crystal & space group & case & functional & remark & result & experiment \\
\hline
gaseous Ni(thd)2 & - & thd: 2,2,6,6-tetramethyl-3,5-heptanedionato & r2SCAN-D4//PBE0-D3(BJ) & a ground state's spin is unsure & triplet energy relative to the singlet state 28.2 kJ mol⁻¹ & - \\
clean W(110) surface & - & reaction Hf(MeCp)2Me(OMe) → C14H19HfO* + H* (by C-H scission; Hf(MeCp)2Me(OMe) = methoxo(methyl)bis(methylcyclopentadienyl)hafnium) at a full inhibitor layer of acetic acid (bound by AcOH → C2H3O2* + ½ H2; 7.4 per nm²), less one molecule per cell,, lateral cell area 1.48 nm², under 10 Pa of gas & transition-state theory on optB88-vdW//r2SCAN+rVV10 & not checked against measurements; a product has no bond to the surface, and might desorb; an unconfirmed saddle; assumes that the H is carried off; with estimated vibrations & log10 of net reaction events per site per second at 150 °C, disregarding competing reactions -23.7; log10 of net reaction events per site per second at 250 °C, disregarding competing reactions -20.0; log10 of net reaction events per site per second at 350 °C, disregarding competing reactions -17.4 & - \\
amorphous SiBCN with 8% H (modelled as Si28B24N54C8H10) & - & reaction Si-C + H2 → Si-H + H-C of one molecule with one Si-C bond, at one 1.96 Å bond picked as typical, with the attacked Si bonded to 3 N and 1 C, and the leaving C to 1 B and 3 Si at angles of 80°, 108° and 134° to the bond, at the transition state & r2SCAN+rVV10 & the glass is a bond-switching model; other bonds change too & partial charge of the attacked silicon from Bader analysis 3.01 e; Bader charge on the leaving C atom -2.50 e; Bader charge of the molecule's attacking hydrogen -0.37 e; q$_{Bader}$(transferred H) 0.08 e & - \\
rutile TiO2 & P42/mnm & Cu on Ti's site, charge 0, spin 3/2, about C1 symmetry, nucleus: Ti with 6 O at 1.81 to 2.14 Å, 3.06 Å from the atom with the most spin & hybrid DFT (HSE06) & a lower, rearranged state exists & Voronoi spin population of the atom -0.018 electrons; site-projected net spin of s character (PAW sphere) -0.001 electrons; atomic p spin population ρ$_{p}$ (PAW sphere) -0.002 electrons; N$_{d}$↑ − N$_{d}$↓ in the atom's PAW sphere -0.017 electrons & - \\
Si(001)-(2×1):H with a single C atom directly beneath the reaction site & - & reaction SiH4(g) + H* → SiH3* + H2(g) (exchange with a surface group; the molecule's Si atom gives one of its own H atoms to the leaving group, and takes the surface's) at a surface Si atom, slab model with a 2.36 nm² lateral cell & ωB97M-V//r2SCAN+rVV10 & not checked against measurements & adsorption energy prior to reaction, negative for binding -0.28 eV; reaction energy from separated reactants to separated products -0.06 eV; E$_{rxn}$ with the gaseous product still adsorbed, relative to the separated reactants -0.12 eV; desorption energy of the gas-phase product 0.06 eV & - \\
dissociative (e,2e) ionization of gas-phase SiCl$_{2}$(SH) to SH⁺ and neutral SiCl$_{2}$ & - & - & ωB97M-V//ωB97X-D3(BJ) & not checked against measurements & thermochemical reaction threshold ΔE(0 K) 12.26 eV & - \\
a single Ag adatom at a close-packed step of Mo(110) & - & - & transition-state theory on RPBE with r2SCAN+rVV10's prefactor & the same calculation in r2SCAN+rVV10 missed its lab check on barriers & hop frequency per pathway for crossing the descending step at 25 °C 4.3e+06 s⁻¹; hop frequency per pathway for crossing the descending step at 100 °C 4.9e+07 s⁻¹; hop frequency per pathway for crossing the descending step at 250 °C 7.9e+08 s⁻¹; hop frequency per pathway for crossing the descending step at 400 °C 3.7e+09 s⁻¹ & - \\
amorphous In-Zn mixed oxide with a molar In-to-Zn ratio of 1:1 & - & O atom (bonded to 2 In and 2 Zn at 1.95 to 2.17 Å), undefected host, quenched structure no. 2 & HSE06 on r2SCAN geometries & such values missed their lab check; a learned potential made the glass & oxygen-17 quadrupolar coupling C_Q 1.86 MHz & - \\
beta-trisilicon tetranitride & - & zinc atom occupying a silicon lattice site, total magnetic moment 1 μB for q = -1 and 0 μB for q = -2 & hybrid DFT (HSE06) & such barriers missed their lab check, and real ones can be far lower & Marcus-theory energy barrier to hole capture, initial charge -2 0.14 eV & - \\
Si0.5Ge0.5(100)-(2×1), with one Cl on each dimer atom & - & reaction Cl* + SiH2Cl2 → H* + SiHCl3, 1.22 nm² cell, gas at 10 Pa & transition-state theory on r2SCAN+rVV10 & this method missed its lab check on sticking probabilities; one random arrangement of the alloy & log10 of net reaction events per site per second at 150 °C, disregarding competing reactions -14.0; log10 of net reaction events per site per second at 250 °C, disregarding competing reactions -11.4; log10 of net reaction events per site per second at 350 °C, disregarding competing reactions -9.5; log10 of net reaction events per site per second at 450 °C, disregarding competing reactions -8.2 & - \\
Ti-for-Si substitution at the (114)[1-10] symmetric tilt grain boundary in WSi$_{2}$ with the C11b structure & - & area per solute atom of 0.82 nm² & DFT-PBEsol & not checked against measurements & Rice-Wang change in work of separation per solute atom, solute left in its as-cleaved position (negative if embrittling) 0.00 eV & - \\
isolated Ru atom adsorbed on Ir(111) covered by two pseudomorphic Rh overlayers & - & - & transition-state theory on RPBE with PBEsol's prefactor & not checked against measurements; functionals disagree on its spin; the added element's arrangement is assumed & surface-diffusion hop rate per path, lowest-barrier direction, 25 °C 1.6e+08 s⁻¹; surface-diffusion hop rate per path, lowest-barrier direction, 100 °C 1.2e+09 s⁻¹; surface-diffusion hop rate per path, lowest-barrier direction, 250 °C 1.3e+10 s⁻¹; surface-diffusion hop rate per path, lowest-barrier direction, 400 °C 4.6e+10 s⁻¹ & - \\
amorphous indium gallium zinc oxide with an atomic ratio of In:Ga:Zn = 1:1:2 & - & O vacancy (charge +1; the missing O was bonded to 2 In, 1 Ga and 1 Zn; nearest metals Ga at 1.9 Å, In at 2.1 Å, Zn at 2.5 Å, In at 2.7 Å and Ga at 3.0 Å) & DFT (r2SCAN) & not checked against measurements; a learned potential made the glass; this form is never the stable one in HSE06 & rms width of the whole ESR spectrum from In, Ga and H hyperfine coupling 95.1 mT; rms width of the whole ESR spectrum from In, Ga and H hyperfine coupling with the dominant nucleus omitted 46.0 mT; participation ratio (PR) of the spin density as a fraction of a roughly 160-atom cell 0.076 & - \\
reaction Al(CH$_{3}$)$_{3}$Cl* + TaCl$_{4}$* → Al(CH$_{3}$)$_{2}$Cl* + Ta(CH$_{3}$)Cl$_{4}$* on the Al-terminated Al$_{3}$Ta(110) surface & - & - & RPBE//rev-vdW-DF2 & this method puts whole depositions too far uphill; the program warned about an electronic state & energy change of the surface reaction, each species adsorbed on its own 0.43 eV & - \\
dissociative electron attachment to gas-phase SBr$_{2}$ yielding SBr⁻ + Br & - & - & CCSD(T)//ωB97X-D3(BJ) & not checked against measurements & thermochemical reaction threshold ΔE(0 K) -0.52 eV & - \\
Sn2/Cu(100) & - & minimum-energy configuration found, non-reacted with the surface & RPBE & the same calculation in r2SCAN+rVV10 missed its lab check & binding energy per atom relative to isolated adatoms (positive = bound) 0.07 eV; reaction energy for cluster(N) → cluster(N−1) + isolated adatom, all adsorbed 0.13 eV; cohesive energy per atom of the adsorbed cluster, including its bonding to the surface, vs. free atoms (positive = bound) 3.23 eV & - \\
amorphous InGaZnO4 & - & Zn atom (bonded to 4 O; 3.43 Å from the defect) at interstitial H (charge -1; as a hydroxyl; nearest metals Zn at 2.6 Å, Zn at 2.7 Å, In at 2.7 Å, Ga at 3.1 Å and Ga at 3.3 Å) & DFT (r2SCAN) & not checked against measurements; a learned potential made the glass; metals trap two of the electrons, and in HSE06 such forms are almost never as stable as charge +1; includes a lasting rearrangement of the glass; without the cell's charged background, about 0.2 eV higher per unit of positive charge; with the core hole its sign may differ & initial-state zinc 1s core-electron binding energy minus its mean value in the film without defects -0.26 eV; ΔE$_{B}$(Zn 1s, initial state) with respect to the same site in the defect-free cell 0.15 eV & - \\
gaseous TaMeCl4 & - & name: tetrachloro(methyl)tantalum & ωB97M-V//ωB97X-D3(BJ) & - & Ta 5d weight in the excess-electron MO of the relaxed anion 72 %; Cl 3p weight in the excess-electron MO of the relaxed anion 19 %; excess-electron MO fraction outside the free atoms' occupied AO shells (optimized anion) 7 %; RMS radius of the excess-electron orbital in the relaxed anion 1.7 Å & - \\
gaseous IrOF4 & - & name: tetrafluorooxoiridium & binary-encounter-Bethe (BEB) theory on Hartree-Fock orbitals with an ωB97M-V threshold & not checked against measurements; its ionization threshold is unsure; Hartree-Fock's electronic state may differ from DFT's & σ$_{max}$ (total electron-impact ionization) 8.57 Å²; incident electron energy at maximum ionization cross section 122 eV & - \\
ordered Hf$_{0.5}$Zr$_{0.5}$O$_{2}$ & Cmmm & antimony atom occupying a hafnium lattice site & r2SCAN with HSE06 band edges & this method missed its lab check & highest stable charge q 1 e; lowest stable charge state -1 e & - \\
H⁺-consuming complexation of aqueous [Zr(OH)$_{4}$(H$_{2}$O)$_{2}$] by HCO$_{3}$⁻ yielding [Zr(CO$_{3}$)(OH)$_{2}$(H$_{2}$O)$_{3}$] and H$_{2}$O & - & ligand, in any protonation state: carbonate & PBE0-D3(BJ)/SMD//B3LYP-D4 with 12 explicit outer waters & not checked against measurements, and ωB97M-V/SMD's mean absolute error on binding constants is 1.8 log units & log10(K$_{eq}$) at T = 25 °C 11.2 & - \\
bare GaP (110) substrate & - & surface Ga atom (bonded to 3 P; 0.6 Å below the surface's top heavy atom; one of 6 alike) & PBEsol ΔSCF on r2SCAN+rVV10 geometries & - & Ga 2p3/2 core-level shift with respect to the substrate line 0.28 eV & - \\
fivefold-coordinated site on the α-AlF$_{3}$ (01-12) surface & - & ligand transfer F* + GaCl3 → Cl* + GaFCl2, which hands Cl to a top Al atom (originally bonded to 5 F), periodic surface cell, 1.92 nm² in area & RPBE//r2SCAN+rVV10 & not checked against measurements & pre-reaction adsorption energy, negative for a bound state -0.12 eV & - \\
c-[C(CHC)CHCHCHCH]* → CHCHC(CHC)CHCH* on Ni(111) & - & - & RPBE//rev-vdW-DF2 & not checked against measurements & energy change of the surface reaction, each species adsorbed on its own 0.88 eV & - \\
Co1 Ga8 Lu2 & P4/mmm & - & DFT (r2SCAN) & - & a-axis lattice constant 4.145 Å; unit cell dimension c 10.838 Å & a = 4.178, c = 10.87 Å (Ho2CoGa8 type) \\
amorphous indium gallium zinc oxide with an atomic ratio of In:Ga:Zn = 1:1:4 & - & Zn atom (bonded to 5 O; 3.96 Å from the defect) at interstitial H (charge +1; as a hydroxyl; nearest metals In at 2.5 Å, Zn at 2.5 Å, Zn at 2.5 Å, Zn at 2.7 Å and In at 2.8 Å) & DFT (r2SCAN) & not checked against measurements; a learned potential made the glass; includes a lasting rearrangement of the glass; without the cell's charged background, about 0.2 eV higher per unit of positive charge; with the core hole its sign may differ & initial-state zinc 1s core-electron binding energy minus its mean value in the film without defects -0.39 eV; ΔE$_{B}$(Zn 1s, initial state) with respect to the same site in the defect-free cell -0.06 eV & - \\
trisilylamine adsorbed on TiN(111), with a full layer of O in the places of the next N, and H on one O in three & - & not dissociated, surface concentration 1.08E14 cm-2 & r2SCAN+rVV10 & an idealized termination & d$_{min}$(H···N) for O-H···N hydrogen bonds donated by the surface 1.80 Å; maximum adsorption-induced Si–N bond length change 0.027 Å & - \\
the gas-phase dissociative ionization e⁻ + In(NHMe) → In + NHMe⁺ (rearranged) + 2 e⁻ & - & - & CCSD(T)//ωB97X-D3(BJ) & not checked against measurements & thermochemical reaction threshold ΔE(0 K) 8.69 eV & - \\
hydrogen interstitial near the interface between monoclinic HfO$_{2}$(001) and amorphous SiO$_{2}$ & - & distance to interface 2: 2.3 Å, in m-HfO$_{2}$, CN = 1 with O for charge +1, CN = 2 with Hf for charge -1 & hybrid DFT (HSE06) & one site in one model; its depth differs with its charge & integrated spin density in charge state +1 0.00 μ_B; shortest bond length of the H atom, to O, charge state +1 0.981 Å; IAO charge of the H atom, charge state +1 0.40 e & - \\
α-Al2O3 & R-3c & interstitial Ru, charge -2 & DFT (r2SCAN) & such values missed their lab check, which had only other elements & initial-state ΔBE(Al 2p) vs. defect-free crystal (single atom at r = 1.8 Å from defect center) -1.71 eV; initial-state ΔBE(Al 2p) vs. defect-free crystal (single atom at r = 2.0 Å from defect center) -1.40 eV; initial-state ΔBE(Al 2p) vs. defect-free crystal (single atom at r = 2.1 Å from defect center) -0.89 eV; initial-state ΔBE(Al 2p) vs. defect-free crystal (single atom at r = 2.5 Å from defect center) -1.97 eV; initial-state ΔBE(Al 2p) vs. defect-free crystal (single atom at r = 2.8 Å from defect center) -0.44 eV; initial-state ΔBE(Al 2p) vs. defect-free crystal (single atom at r = 3.6 Å from defect center) -0.83 eV & - \\
tetragonal (P42/nmc) HfO$_{2}$ co-doped with 6.25 at.% La and 3.12 at.% Mo (cation basis) & - & zero pressure, one Hf$_{29}$La$_{2}$MoO$_{64}$ SQS & HSE06 on r2SCAN+rVV10 geometries & not checked against measurements; the tetragonal cell is distorted, and is tetragonal only on average & highest occupied energy level vs. that of the polar Pca2_1 polymorph, aligned on the anions 0.00 eV; E$_{CBM}$ − E$_{CBM}$(polar Pca21 phase), aligned at the anions 0.29 eV & - \\
CoAl & Pm-3m & - & r2SCAN+rVV10 on rescaled r2SCAN geometries & run without spin, though r2SCAN would give the crystal moments & heat of formation -0.56 eV/atom & formation enthalpy = -26.4 kcal/mol (CsCl type) \\